Crystal, Symmetry, Case, Theory, Remark, Result
Ti2W, #11, "(010) facet, 4.5 Å film", N12, doubtful: it includes the strain energy of another functional's geometry, surface energy 2.33 J/m2
Cd2HgZn2S5, #8, "(010) facet, 7.9 Å film", r²SCAN+D3(BJ)-ATM, -, ionization energy 6.16 eV
Zn2Sn2PAs3, #5, "substitutional germanium impurity at the phosphorus site, 1 in 4", GGA-PBEsol, -, substitution energy 0.94 eV
Zr2VCo2Cu, #12, -, PET-OMat-S (machine-learned potential), -, shear modulus (Hill average) 65.01 GPa; Young's modulus (Hill average) 170.1 GPa; highest zone-centre vibration of the computed cell 300.0 cm⁻¹; energy of mixing from Zr2VCo3 and Zr2VCu3 in the R-3m structure 8.178 meV/atom; Poisson's ratio (Hill average) 0.308; longitudinal speed of sound in a polycrystal 5.482 km/s